Nb substitutional at the Pt site of freestanding single-layer 1T-PtS2 / HSE06 hybrid DFT (remark: a hybrid suits the metal reservoir poorly; not checked against measurements) / formation energy when neutral (from bcc Nb and fcc Pt): -1.06 eV
wurtzite GaN, manganese-for-gallium substitution next to the nitrogen vacancy, spin-polarized, total moment 4 μB at charge state +1 and 5 μB at charge state 0, not the lowest-energy structure but a metastable one at charge state +1 / HISS (remark: this method missed its lab check) / (+1/0) thermodynamic transition level above the valence band edge: 0.93 eV / donor ionization energy (+1/0): 3.13 eV